Task: estimate the transition-state theory on ωB97M-V//r²SCAN+rVV10 result for (benzene)(1,3-cyclohexadiene)ruthenium adsorbed on a full inhibitor layer of bis(dimethylamino)dimethylsilane (bound by SiMe2(NMe2)2 + H* → SiC4H12N* + C2H7N; 2.1 per nm²) on amorphous SiO2 with 4.1 OH per nm² (1.45 nm² cell) (remark: not checked against measurements; one patch of a glass that a learned potential made; the slab has a lower form; with estimated vibrations).
Answer: activation energy for molecular desorption from the Arrhenius equation at 250 °C 0.83 eV, log10(k_des/s⁻¹) for molecular desorption at 150 °C 8.0, log10(k_des/s⁻¹) for molecular desorption at 250 °C 10.0 and log10(k_des/s⁻¹) for molecular desorption at 350 °C 11.2